the reaction RhCl3* → RhCl2* + Cl* on Rh(111) precovered with 9.9 O per nm², 1.01 nm² cell
functional: harmonic transition-state theory on optB88-vdW//rev-vdW-DF2
remark: the same calculation in rev-vdW-DF2 missed its lab check on clean surfaces' barriers; the layer rearranges into a higher form than its reference, and a lower one may exist; the search may have missed a lower arrangement of the layer
log₁₀ of the forward rate constant k_f (s⁻¹) at 200 °C: 6.0
log₁₀ of the forward rate constant k_f (s⁻¹) at 300 °C: 7.2
log₁₀ of the forward rate constant k_f (s⁻¹) at 400 °C: 8.1
log10 of the backward rate constant in site⁻¹ s⁻¹ at 300 °C and unit coverages: 10.3
base-10 logarithm of the reaction probability per incident gas molecule at 300 °C, if not blocked by the layer: 0.0

reaction Al(CH3)(Cp)* → Al(Cp)* + CH3* on Al/Cu-terminated θ-CuAl2(101)
functional: harmonic transition-state theory on optB88-vdW//rev-vdW-DF2
remark: the same calculation in rev-vdW-DF2 missed its lab check on barriers
log₁₀ of the forward rate constant k_f (s⁻¹) at 200 °C: 5.7
log₁₀ of the forward rate constant k_f (s⁻¹) at 300 °C: 6.8
log₁₀ of the forward rate constant k_f (s⁻¹) at 400 °C: 7.6
log10 of the backward rate constant in site⁻¹ s⁻¹ at 300 °C and unit coverages: 6.4

reaction NiCp2* → Ni(Cp)* + (Cp)* on Ni/Si-terminated NiSi(010) (axes b < a < c)
functional: harmonic transition-state theory on r²SCAN+rVV10//rev-vdW-DF2
remark: the same calculation in rev-vdW-DF2 missed its lab check on barriers; the path may rise further; only an estimate, as no saddle converged
log₁₀ of the forward rate constant k_f (s⁻¹) at 200 °C: 1.8
log₁₀ of the forward rate constant k_f (s⁻¹) at 300 °C: 3.6
log₁₀ of the forward rate constant k_f (s⁻¹) at 400 °C: 4.9
log10 of the backward rate constant in site⁻¹ s⁻¹ at 300 °C and unit coverages: -20.5
log10 of the reactive sticking coefficient at 300 °C: 0.0

decomposition of surface-bound CH3OH to surface-bound CH2OH and H on Ru(0001) with 5.9 coadsorbed C2H5 per nm², 1.02 nm² surface supercell
functional: harmonic transition-state theory on RPBE//rev-vdW-DF2
remark: the barrier may be too high, as the path starts above the reactants' lowest state; the reactant is unbound in this method, so this means little
log₁₀ of the forward rate constant k_f (s⁻¹) at 200 °C: -4.5
log₁₀ of the forward rate constant k_f (s⁻¹) at 300 °C: -1.7
log₁₀ of the forward rate constant k_f (s⁻¹) at 400 °C: 0.3